formula	space group	theory	formation enthalpy [eV per atom]
rubidium stannate (Rb2SnO3)	Cmcm, #63	r²SCAN+rVV10	-1.82
KNaAl2Te4	I422	r²SCAN+rVV10	-0.88
NH4GaH3Br	P6_3mc, #186	HSE06+D3	-0.26
MoCoP2	P6_3/mmc, #194	r2SCAN	-0.62
NaCa3SbO6	C2, #5	r2SCAN	-2.49
LiMg2In3	Pmma, #51	PBEsol	-0.16
Li3PdO2F	Pmmm, #47	r2SCAN	-1.95
Cs4Te2Se3S	Pc, #7	r²SCAN+rVV10	-1.04
NaCa2N	P-3m1	r2SCAN	-0.67
Cr2SeS2	C2/m, #12	r²SCAN+rVV10	-0.94
SrAu2Si2	I4/mmm, #139	PBEsol	-0.56
GeSi2	Cmc2_1, #36	HSE06	0.03
Ba2OBr2	Ibam, #72	r²SCAN+rVV10	-2.75
YAl2C2	P6_3/mmc, #194	r2SCAN	-0.43
La7Pt3	P63mc	r2SCAN	-0.84
Zn4TeCl6	P6_3mc, #186	r²SCAN+rVV10	-1.22